DFT results

Within revPBE, ordered W₁.₅Mo₀.₅Ru [No. 38] (remark: doubtful: it includes the strain energy of another functional's geometry) is found to have an energy relative to the composition-weighted average of WMo and WRu in their Amm2 forms of 121.6 meV per atom.